{"compound": "spinel MgRh₂O₄", "space_group": "No. 227", "method": "PBE", "maximum phonon frequency at Γ (simulation cell) [1/cm]": 590.9}
{"compound": "CsRbScInF₆", "space_group": "No. 216", "method": "SevenNet-0 (machine-learned potential)", "maximum phonon frequency at Γ (simulation cell) [1/cm]": 486.1}